DFT results

The reaction Mo(CO)6 → Mo(CO)5* + CO on amorphous SiO2 with 4.1 OH per nm² (1.45 nm² cell, gas at 10 Pa) was studied in transition-state theory on r2SCAN+rVV10 (remark: this method missed its lab check on sticking probabilities; one patch of a glass that a learned potential made; the slab has a lower form), where its Arrhenius E_a of the reaction from the adsorbed state at 250 °C equals 1.11 eV, its log10 of the prefactor of the reaction from the adsorbed state in s⁻¹ at 250 °C equals 13.3, its log10 of the first-order rate constant for reaction of the adsorbed species, in s⁻¹, at 250 °C equals 2.5, its log10(k_−1/s⁻¹) for the reverse step at 250 °C equals 9.4 and its log10 of the reaction probability per surface collision at 250 °C equals -8.8.